Computed values

Task: estimate the ωB97M-V//ωB97X-D3(BJ) result for gaseous Si(OMe)3(OAc) (name: (acetato)trimethoxysilane) (remark: not checked against measurements; the ion is at best metastable).
Answer: adiabatic electron affinity -0.44 eV and anion vertical detachment energy 1.81 eV

Task: estimate the LAK + Boltzmann transport with a constant relaxation time result for orthorhombic YNiSi₃ (Cmmm) (crystal structure from r2SCAN, cell edges a, c, b in order of increasing length) (remark: the same calculation in r2SCAN missed its lab check on Hall coefficients for a constant mean free path; a component's sign depends on the scattering that is assumed; so anisotropic that a polycrystal's value can lie far from the mean).
Answer: ordinary weak-field Hall coefficient at 295 K (negative if electron-like) (field along a) 1.05 ×10⁻¹⁰ m³/C, ordinary weak-field Hall coefficient at 295 K (negative if electron-like) (field along b) 2.95 ×10⁻¹⁰ m³/C, ordinary weak-field Hall coefficient at 295 K (negative if electron-like) (field along c) 0.425 ×10⁻¹⁰ m³/C and ordinary weak-field Hall coefficient at 295 K (negative if electron-like) (averaged over directions) 1.48 ×10⁻¹⁰ m³/C

Q: What does PBEsol ΔSCF on r2SCAN geometries give for Ga at the In position (Ga_In) in cubic indium sesquioxide (charge 0, on the In site with 6 O at 2.18 Å, atom: In with 6 O at 2.18 to 2.20 Å, 5.1 Å from the defect) (remark: such values missed their lab check, which had only other elements)?
A: The core-level In 3d binding-energy shift (relative to the same site in the perfect crystal) is 0.03 eV and the core-level In 3d binding-energy shift (relative to the mean over In's sites in the perfect crystal) is -0.01 eV.

Task: estimate the HSE06 on r2SCAN geometries result for a Ga atom (with a share of the trapped electrons; neighbours O at 1.88, 1.89 and 1.90 Å; nearest metal Ga at 2.57 Å; 1.6 Å from the defect) at an O vacancy (charge 0; the missing O was bonded to 2 Ga and 2 Zn; nearest metals Ga at 1.5 Å, Ga at 1.6 Å, Zn at 2.5 Å, Zn at 3.3 Å and Zn at 3.6 Å) in reduced-density amorphous InGaZnO₄ (ρ = 5.24 g cm⁻³) (remark: such values missed their lab check; a learned potential made the glass).
Answer: quadrupole coupling C_Q of ⁷¹Ga 16.3 MHz and field-gradient asymmetry η 0.27

Q: What does B3LYP-D4/C-PCM give for TS2 for cleavage of the Ge–O bond of the GeO₂ model cluster GeF₃-OGe(OH)₃ by H₃PO₄ in water (3 further explicit waters, etchant at 1 mol/L, associative path; at this point: Ge-O forms)?
A: The Ge-O distance (bond to the leaving group) is 1.778 Å, the magnitude of the imaginary frequency is 87 cm-1, the Ge-O distance (forming bond) is 3.194 Å and the angle between the forming bond and the bond to the leaving group is 72 degrees.

Task: estimate the transition-state theory on r2SCAN+rVV10 result for the reaction AsH3(g) → AsH2* + H* (dissociative adsorption) at the two atoms of one dimer (bare Si and bare Si) on clean Si(001)-2x1, one subsurface Ge just under the site (2.36 nm² slab cell) (remark: this method missed its lab check on barriers).
Answer: log10 of the rate of crossing the barrier in s⁻¹ (from the gas at 1 Torr, per free site, 800 °C) 4.4, log10 of the rate of crossing the barrier in s⁻¹ (from the gas at 1 Torr, per free site, 1000 °C) 4.2, log10 of the rate constant of crossing the barrier in s⁻¹ (from the adsorbed state, 400 °C) 8.8, log10 of the rate constant of crossing the barrier in s⁻¹ (from the adsorbed state, 600 °C) 9.7, log10 of the rate constant of crossing the barrier in s⁻¹ (from the adsorbed state, 800 °C) 10.3 and log10 of the rate constant of crossing the barrier in s⁻¹ (from the adsorbed state, 1000 °C) 10.7

Task: estimate the PBEsol ΔSCF on r2SCAN+rVV10 geometries result for a C atom (bonded to 3 H and C; one of 2 alike) of intact adsorbed acetone on bare RuAl(110) (coverage 1.00 per nm²) (remark: not checked against measurements).
Answer: core-level C 1s binding-energy shift (relative to C bonded to 3 H and C in gaseous acetone, after adding the adsorbate-free surface's work function) -1.82 eV

Q: What does HSE06 hybrid DFT give for C at the Si position (C_Si) in low quartz (silicon(IV) oxide) (ground-state configuration in each charge state) (remark: not checked against measurements)?
A: The relaxation volume (charge +1, Fermi level at the valence band top) is -16.4 Å³ and the relaxation volume (charge +1, Fermi level at the conduction band bottom) is 0.5 Å³.

Q: What does rev-vdW-DF2 give for the dissociation of adsorbed Al(CH₃)₂Cl into adsorbed Al(CH₃)Cl and CH₃ on Al-terminated θ-CuAl₂(001) with 2.2 preadsorbed acetylacetonate ligands per nm² (1.83 nm² cell, acac: acetylacetonate) (remark: this method missed its lab check on clean surfaces' barriers; the layer has a lower arrangement that the search missed; the surface itself rearranges; any barrier to entering the layer is left out)?
A: The energy of the transition state relative to the gas-phase reactant is -0.69 eV.

Task: estimate the DD-r2SCAN result for an Al interstitial (Alᵢ) in wurtzite aluminium nitride (P6₃mc) (ground-state configuration in each charge state) (remark: not checked against measurements).
Answer: transition level above valence band (+3/+1) 4.27 eV, pressure coefficient of the transition level's height above the valence band (+3/+1) 26 meV/GPa and pressure coefficient of the transition level's depth below the conduction band (+3/+1) 18 meV/GPa

Q: What does scalar-relativistic r2SCAN give for a two-atom system of uncharged Ru and W in free space (lowest state identified, negative values mean the tungsten end is negative)?
A: The dipole moment (1.4 Å apart) is 0.00 D, the dipole moment (1.5 Å apart) is 0.36 D, the dipole moment (1.6 Å apart) is 0.76 D, the dipole moment (1.8 Å apart) is -0.95 D and the dipole moment (2 Å apart) is -0.55 D.

Task: estimate the RPBE result for β-nickel monoaluminide (remark: not checked against measurements).
Answer: Fermi surface area summed over both spins 40.7 Å⁻², mean Fermi velocity 7.47 ×10⁵ m/s and density of states at the Fermi level 0.429 states/(eV atom)

Q: What does DFT (PBEsol) give for B33 HfPt (crystal structure from r2SCAN, cell edges a, c, b in order of increasing length) (remark: the lattice has imaginary phonons at 295 K in one or more functionals)?
A: The ballistic conductance per area (across the (001) plane) is 0.378 ×10¹⁵ S/m², the ballistic conductance per area (across the (100) plane) is 0.496 ×10¹⁵ S/m², the ballistic conductance per area (across the (010) plane) is 0.416 ×10¹⁵ S/m², the ballistic conductance per area (across the (110) plane) is 0.495 ×10¹⁵ S/m², the ballistic conductance per area (across the (101) plane) is 0.493 ×10¹⁵ S/m² and the ballistic conductance per area (across the (011) plane) is 0.386 ×10¹⁵ S/m².

Task: estimate the DD-r2SCAN result for the vacancy–F complex (Vac_O–F_O) in rutile germanium oxide (in the lowest-lying minimum on its diffusion path) (remark: a rival form or path lies close; not checked against measurements).
Answer: lowest principal value of the elastic dipole (positive if it expands the crystal) (charge +1, Fermi level at the valence band top) -9.2 eV, middle principal value of the elastic dipole (positive if it expands the crystal) (charge +1, Fermi level at the valence band top) -1.4 eV and highest principal value of the elastic dipole (positive if it expands the crystal) (charge +1, Fermi level at the valence band top) 4.4 eV

Q: What does one-shot HSE06 on r2SCAN+rVV10 orbitals and geometries give for a freestanding polar orthorhombic (Pmn2_1) HfO₂ (011) slab with 5 cation layers (Miller indices based on a 3.4 × 5.1 × 3.8 Å unit cell, unpassivated, surfaces named according to the polarization before relaxation) (remark: not checked against measurements)?
A: The energy of the crystal that it was cut from relative to the bulk monoclinic (P21/c) phase is 136.2 meV per cation.

Task: estimate the HISS result for a-InGaZnO (In:Ga:Zn = 3:2:1) with one O atom replaced by Cl (host O site with Ga/Zn/In/In neighbours originally at 1.89/1.94/2.18/2.49 Å) (remark: a learned potential made the glass; not checked against measurements; one site in one model).
Answer: transition level below conduction band (+1/-1) -1.02 eV